Calculated properties

gaseous Pd(OH)(Me-amd), name: (N,N'-dimethylacetamidinato)(hydroxo)palladium by binary-encounter-Bethe (BEB) theory on G0W0 levels//ωB97X-D3(BJ) (remark: not checked against measurements) => total electron impact ionisation cross-section at 10 eV 0.640 Å², total electron impact ionisation cross-section at 12 eV 1.92 Å², total electron impact ionisation cross-section at 15 eV 4.39 Å², total electron impact ionisation cross-section at 20 eV 9.51 Å², total electron impact ionisation cross-section at 30 eV 16.8 Å², total electron impact ionisation cross-section at 50 eV 23.1 Å²
amorphous Ga-Zn-O with Ga:Zn = 2:1, Zn atom (neighbours O at 2.07, 2.08, 2.08 and 2.20 Å; H at 1.83 Å; nearest metal Zn at 3.10 Å; 1.72 Å from the defect) at an O vacancy holding one H (charge 0; as H on metal; the missing O was bonded to 2 Ga and 1 Zn; nearest metals Zn at 1.7 Å, Ga at 2.1 Å, Ga at 2.5 Å, Ga at 3.0 Å and Ga at 3.2 Å) by LAK on r²SCAN geometries (remark: a learned potential made the glass; it may ionize in a larger cell; this form is never the stable one in HSE06) => s-projected atomic spin population (PAW sphere) 0.021 electrons, p spin population ρ_p inside the atom's PAW sphere 0.012 electrons, local d spin magnetization in the PAW sphere 0.004 electrons
elementary step CH3O* → HCHO* + H* on the Al/Cu-terminated θ-CuAl2(101) surface by rev-vdW-DF2 (remark: not checked against measurements) => reaction energy with each species adsorbed separately 0.68 eV
Mo/o-ZrO2/Mo stack in short circuit ((001)-oriented Pca2_1 film, (110)-oriented metal), 8 cation planes thick, bcc Mo strained to fit the film, abrupt single-domain model, polarization counted from cubic fluorite, with 1/2 F added for each outermost cation at its top interface, polarized toward the top interface, planes counted from the interface that the polarization points away from by r²SCAN+rVV10 (remark: not checked against measurements) => average Bader charge of the cations in cation plane 1 2.45 e, average Bader charge of the cations in cation plane 2 2.68 e, average Bader charge of the cations in cation plane 3 2.68 e, average Bader charge of the cations in cation plane 4 2.68 e, average Bader charge of the cations in cation plane 5 2.68 e, average Bader charge of the cations in cation plane 6 2.68 e